Simulation summary

rhombohedral CaBa$_4$Te$_5$ [R$\bar{3}$m]; PET-OMat-S (machine-learned potential); lowest optical phonon at the zone centre (negative if imaginary): 33.23 cm⁻¹
tetragonal ZnSc$_2$LaN [P4/mmm]; DFT (PBEsol); lowest optical phonon at the zone centre (negative if imaginary): 47.25 cm⁻¹
monoclinic CuKRbAs [P2$_1$/m]; PET-OMat-S (machine-learned potential); lowest optical phonon at the zone centre (negative if imaginary): 52.46 cm⁻¹
tetragonal MoZr$_2$Si$_2$ [P4/mbm]; DFT (PBEsol); lowest optical phonon at the zone centre (negative if imaginary): 89.93 cm⁻¹; reflectance at 589 nm: 54.61 %; refractive index at 589 nm: 3.794; extinction coefficient at 589 nm: 3.233; refractive index at 193 nm: 2.344; extinction coefficient at 193 nm: 2.475
rhombohedral Ba$_2$NaKBr$_6$ [R3]; PET-OMAD-S (machine-learned potential); lowest optical phonon at the zone centre (negative if imaginary): 38.78 cm⁻¹
monoclinic CrNb$_4$TaC$_3$ [Cm]; SevenNet-0 (machine-learned potential); lowest optical phonon at the zone centre (negative if imaginary): 110.7 cm⁻¹
tetragonal YLiO$_2$ [P4/nmm]; MACE-MPA-0+D3(BJ) (machine-learned potential); lowest optical phonon at the zone centre (negative if imaginary): -62.10 cm⁻¹
rhombohedral As$_2$STe$_2$ [R$\bar{3}$m]; rev-vdW-DF2; lowest optical phonon at the zone centre (negative if imaginary): 49.54 cm⁻¹
tetragonal Pb$_3$Ir$_4$FeLa$_2$ [P$\bar{4}$m2]; DFT (PBEsol); lowest optical phonon at the zone centre (negative if imaginary): 21.78 cm⁻¹
triclinic C$_6$H$_{28}$N$_6$S$_6$Ge$_2$ [P$\bar{1}$], same cell size and shape as C$_6$H$_{28}$N$_6$S$_6$Sn$_2$; DFT (r2SCAN) (remark: doubtful: the cell isn't fully relaxed); lowest optical phonon at the zone centre (negative if imaginary): 43.53 cm⁻¹
tetragonal Al$_3$Co$_2$Ni [I4/mmm]; PET-OMat-S (machine-learned potential); lowest optical phonon at the zone centre (negative if imaginary): 151.4 cm⁻¹
trigonal Zn$_4$Hg$_3$CdS$_8$ [P3m1]; DFT (PBEsol); lowest optical phonon at the zone centre (negative if imaginary): 17.96 cm⁻¹
tetragonal CrW$_2$V$_5$ [I4/mmm]; SevenNet-0 (machine-learned potential); lowest optical phonon at the zone centre (negative if imaginary): 87.09 cm⁻¹
TiTcNiAl [F-43m]; DFT (PBEsol); lowest optical phonon at the zone centre (negative if imaginary): 224.9 cm⁻¹
rhombohedral Cu$_5$PtCo [R3m]; EAM (force field); lowest optical phonon at the zone centre (negative if imaginary): 36.86 cm⁻¹
tetragonal Pt$_8$Rh [I4/mmm]; GFN1-xTB (tight binding); lowest optical phonon at the zone centre (negative if imaginary): 73.33 cm⁻¹